First-principles data

wurtzite AlN, complex of an interstitial H atom and a substitutional Mg impurity at the Al site (H(i)–Mg(Al)), charge +1, spin 1/2, about Cs symmetry, nucleus: N with 3 Al at 1.91 Å and 1 Mg at 2.23 Å, with the most spin by r2SCAN on HSE06 geometries -> ¹⁴N nuclear quadrupole coupling constant 3.83 MHz, ∫(ρ↑ − ρ↓) dV over the atom's Voronoi cell 0.488 electrons
hexagonal GaN, substitutional Cd impurity at the Ga site (CdGa), charge 0, spin 1/2, about Cs symmetry, nucleus: N with 3 Ga at 1.94 to 1.95 Å and 1 Cd at 2.26 Å, with the most spin by r2SCAN on HSE06 geometries -> ¹⁴N nuclear quadrupole coupling constant 1.94 MHz, ∫(ρ↑ − ρ↓) dV over the atom's Voronoi cell 0.365 electrons
Si2N2O [Cmc21], F on O's site next to P on Si's site, charge +1, spin 1/2, about C1 symmetry, nucleus: N with 1 P at 1.64 Å and 2 Si at 1.76 to 1.77 Å, 1.64 Å from the atom with the most spin by r2SCAN on HSE06 geometries -> ¹⁴N nuclear quadrupole coupling constant -2.63 MHz, ∫(ρ↑ − ρ↓) dV over the atom's Voronoi cell 0.099 electrons
β-Si3N4 [P63/m], interstitial Rh atom (Rh(i)), charge +2, spin 1/2, about Ci symmetry, nucleus: N with 3 Si at 1.78 to 1.80 Å and 1 Rh at 2.29 Å, 2.29 Å from the atom with the most spin, mean of 2 alike, the lower in isotropic coupling's size of 2 such by PBEsol on HSE06 geometries (remark: the sign means little, as η is near 1) -> ¹⁴N nuclear quadrupole coupling constant -0.67 MHz